Simulation summary

Formula; Space group; Case; Functional; Substitutional energy [eV]
ZrTa₃Ir₄Si₄ (zirconium tantalum iridium silicide); Pm, monoclinic; Mo(Ta) center (next to 6 Ir, 5 Si and 4 Ta), substituted fraction x = 1/6; r2SCAN meta-GGA; 0.84